Simulation summary

PtS5SeSn2, neutral tin vacancy (next to 5 S and 1 Se) in a sheet, 27-atom simulation cell
functional: EV93
remark: doubtful
ionization energy: 5.8 eV

Ba4AgGe [C2/c]
functional: PET-OMAD-S (machine-learned potential)
volume: 41 Å³ per atom

In2Ga3As3Sb2 [Cm], neutral Ga-on-In antisite, 30-atom cell
functional: DFT-HSE06
computed ε(lowest unoccupied) − ε(highest occupied): 0.163 eV

monoclinic BeCd3HgSTe4 [#6]
functional: DFT-r2SCAN
electron band mass: 0.10 m_e

TiSn2PtSe8 [P1]
functional: rev-vdW-DF2
density of states within about 0.4 eV of the Fermi energy: 0.359 states/eV per atom

orthorhombic La-Cu-Ga compound LaCuGa3 [#42]
functional: SG4
density of states within about 0.4 eV of the Fermi energy: 0.319 states/eV per atom

PbZrF6, (110) film, about 9 Å thick, with H for the outermost F
functional: DFT-PBEsol
computed Eg^dir: 2.884 eV

(001)-oriented orthorhombic Ta-W-Mo compound Ta3WMo8 surface [#71], 4.8-Å-thick slab
functional: SCAN+rVV10
work function Φ: 4.0 eV

(110)-oriented cubic Mn-Co-Pt-Al compound MnCoPtAl surface [#216], 6.3-Å-thick slab
functional: DFT-PBEsol
work function Φ: 4.8 eV

cubic Sc-Ni compound Sc2Ni [#227], cobalt-for-nickel substitution, substituted fraction x = 1/8
functional: DFT-HSE06
computed ε(lowest unoccupied) − ε(highest occupied): 0.000 eV

tetragonal La-Y-Bi compound LaYBi [#139]
functional: SevenNet-0 (machine-learned potential)
lowest optical-branch frequency at the BZ center (negative for an imaginary mode): 43.93 1/cm

tetragonal Ta-Rh-Co-Zn compound TaRhCoZn [#119], neutral tantalum vacancy, supercell size: 32 atoms, reference: pure elements
functional: DFT-PBEsol
defect formation energy: 3.5 eV

omega-tungsten diboride
functional: HISS
density of states within about 0.4 eV of the Fermi energy: 0.205 states/eV per atom

(001)-oriented monoclinic Nb-W-Mo compound Nb2W8Mo surface [#12], 13.7-Å-thick slab
functional: DFT-HSE06
work function Φ: 3.9 eV

tetragonal magnesium bismuth oxide (MgBi2O6) [#136], antimony-for-bismuth substitution, 12.5% Sb doping
functional: DFT-HSE06
computed largest gap near EF: 1.349 eV
computed ε(lowest unoccupied) − ε(highest occupied): 1.349 eV
experiment: undoped MgBi2O6 (P42/mnm): optical gap 1.61 eV (diffuse reflectance)

monoclinic Fe-Ir-Rh-Pt compound Fe2Ir3RhPt3 [#8]
functional: MACE-MPA-0 (machine-learned potential)
remark: not the ground state
isotropic aggregate VS: 2.698 km/s
Debye temperature ΘD from the average sound velocity: 369.0 K

BaCo2Ga9 [P6/mmm], neutral Ga vacancy (2-fold site), 24-atom cell
functional: DFT-PBEsol
density of states within about 0.4 eV of the Fermi energy: 0.420 states/eV per atom

trigonal nickel platinum iodide (Ni2PtI9) [#143]
functional: DFT-PBEsol
volume: 31 Å³ per atom

(100)-oriented monoclinic Ru-Rh-Pt compound Ru2Rh3Pt4 surface [#12], 10.9-Å-thick slab
functional: DFT-r2SCAN
specific surface energy: 2.9 J/m^2

(100)-oriented orthorhombic Ca-Au-Al compound CaAu2Al surface [#62], 11.2-Å-thick slab
functional: PET-OMat-S (machine-learned potential)
specific surface energy: 1.0 J/m^2

KTlSe2 [I4/mcm], neutral Ne interstitial, 32-atom cell, from the pure elements
functional: DFT-r2SCAN
defect formation energy: 1.2 eV

Pd2Ag7 [P-31m]
functional: DFT-HSE06
remark: doubtful: it includes the strain energy of another functional's geometry
E_form: -0.1 eV/atom

monoclinic NaSSbSe [#10]
functional: LAK
electron band mass: 0.26 m_e

triclinic Ca-Cu-Ga compound Ca3Cu8Ga3 [#2], neutral copper on the gallium site (4-fold site), 28-atom simulation cell
functional: DFT-r2SCAN
density of states within about 0.4 eV of the Fermi energy: 0.387 states/eV per atom

Ni3InSn2 [P6/mmm], Pb substituting for In, 1 in 6
functional: r2SCAN+SOC
substitution energy: 0.8 eV

wolframite-type magnesium tungstate [#13], cobalt-for-magnesium substitution, substituted fraction x = 1/8
functional: DFT-r2SCAN
total spin magnetic moment of the cell: 3 μB
maximum site-projected spin moment: 2.623 μB

(110)-oriented orthorhombic tungsten phosphide surface, 8.4-Å-thick slab
functional: DFT-PBEsol
specific surface energy: 2.6 J/m^2

rhombohedral lithium copper chloride (Li4CuCl5) [#160], neutral lithium vacancy (site 1 of 4), 40-atom simulation cell
functional: DFT-r2SCAN
average displacement of first-nearest-neighbor atoms away from the defect site: 0.074 angstrom
largest displacement of a host atom: 0.379 angstrom

KInO2 [R-3m], neutral K vacancy, 28-atom cell, from the pure elements
functional: SevenNet-l3i5 (machine-learned potential)
defect formation energy: 2.2 eV

orthorhombic Hf-Ti-Ga compound HfTi3Ga2 [#26]
functional: MS-B86bl
density of states within about 0.4 eV of the Fermi energy: 1.095 states/eV per atom

monoclinic HfS2Se2Ta [#8], bismuth-for-selenium substitution (next to 3 Ta), substituted fraction x = 1/12
functional: rVV10
substitution energy: 2.0 eV

Pb3Cd3S4Se2 [Cm], In substituting for Cd (next to 4 S), 1 in 9
functional: DFT-HSE06
computed largest gap near EF: 1.018 eV
computed ε(lowest unoccupied) − ε(highest occupied): 0.000 eV